formula	case	theory	remark	favoured charge state with the Fermi energy at the 4H-SiC VBM [e]	lowest-formation-energy charge state at the 4H-SiC conduction band minimum [e]
C vacancy near the interface of SiO2 on the (0001) and (000-1) faces of 4H-SiC	in 4H-SiC, 3.1 Å from interface 2 on the C face (000-1) facing SiO2, bonded to 4 Si	HISS	one site in one model; shallow levels aren't counted; the carrier is trapped on other atoms nearby	2	-2